Simulation summary

* HfZrN2O in I4mm, at 9 GPa: PET-OMat-S+D3(BJ) (machine-learned potential) volume 16.5 Å³ per atom
* Hf2N2S in P-3m1, +1.5% uniaxial strain along [0001]: r2SCAN meta-GGA volume 14.2 Å³ per atom
* Mg3Zn2O5 in I4/mmm: rigid-ion Morse (force field) volume 9.3 Å³ per atom
* Pb5SiC2 in R3m: GGA-PBEsol volume 24.7 Å³ per atom